Q: What does GGA-PBEsol give for YZrP2 (R-3m)?
A: The lowest zone-center optical phonon frequency (negative if imaginary) is 148.8 cm^-1.

Q: What does PET-OMat-S (machine-learned potential) give for YPd2Zn4 (P42/mnm)?
A: The lowest zone-center optical phonon frequency (negative if imaginary) is 43.05 cm^-1.

Q: What does SevenNet-l3i5 (machine-learned potential) give for Mo₃Ti₄ (R3̄m, No. 166)?
A: The lowest zone-center optical phonon frequency (negative if imaginary) is 106.8 cm^-1.

Task: estimate the GGA-PBEsol result for Sr4Sb2N (I4/mmm).
Answer: lowest zone-center optical phonon frequency (negative if imaginary) 65.61 cm^-1